DFT results

compound; space group; system; functional; remark; result
tetragonal Ti-W-Rh-Co compound TiWRh₃Co₃; No. 115; neutral Rh on the Ti site (Rh_Ti), supercell size: 32 atoms; HISS; -; DOS near EF (about ±0.4 eV) 0.457 states/eV per atom
triclinic Ir₂Cu₂S₅O; No. 1; -; DFT (PBEsol); -; DOS near EF (about ±0.4 eV) 0.533 states/eV per atom
orthorhombic ordered Ga₀.₇₅Al₀.₂₅Sb; No. 23; Ga-site Cd (Cd_Ga) (site 2 of 2), on 1 of 9 sublattice sites; r2SCAN meta-GGA; -; DOS near EF (about ±0.4 eV) 0.361 states/eV per atom
tetragonal Zr₂MnIr₂NiAl₂; No. 115; neutral Ir vacancy (V_Ir) (site 1 of 2), supercell size: 32 atoms; r2SCAN meta-GGA; doubtful: the cells may be in different spin or electronic states, so their differences needn't come from the stated change; "DOS near EF (about ±0.4 eV) 0.588 states/eV per atom; net μ_spin per cell 9.937 μB"
tetragonal Cr-Rh-Co compound CrRh₂Co; No. 139; neutral Rh on the Cr site (Rh_Cr), supercell size: 32 atoms; DFT (PBEsol); doubtful; "DOS near EF (about ±0.4 eV) 1.249 states/eV per atom; degree of spin polarisation around EF -21.67 %; net μ_spin per cell 6.205 μB; maximum spin magnetic moment on a single atom 1.425 μB"
cubic barium scandium ruthenium oxide Ba₂ScRuO₆; No. 225; Ba-site Rb (Rb_Ba), on 1 of 6 sublattice sites; r2SCAN meta-GGA; not the ground state; "DOS near EF (about ±0.4 eV) 0.244 states/eV per atom; degree of spin polarisation around EF 95.24 %; net μ_spin per cell 8 μB; maximum spin magnetic moment on a single atom 1.867 μB"
ScCoPdZn; F-43m; Au substituting for Pd, 1 in 8; r2SCAN meta-GGA; -; "DOS near EF (about ±0.4 eV) 0.584 states/eV per atom; degree of spin polarisation around EF -18.85 %; net μ_spin per cell 5.228 μB; maximum spin magnetic moment on a single atom 1.373 μB"
trigonal Ta-W-Co compound Ta₃WCo₈; No. 156; neutral Ta vacancy (V_Ta) (next to 12 Co, 3 Ta and 1 W), supercell size: 36 atoms; HSE06 hybrid DFT; -; "DOS near EF (about ±0.4 eV) 0.504 states/eV per atom; degree of spin polarisation around EF -5.82 %; net μ_spin per cell 48.54 μB; maximum spin magnetic moment on a single atom 2.086 μB"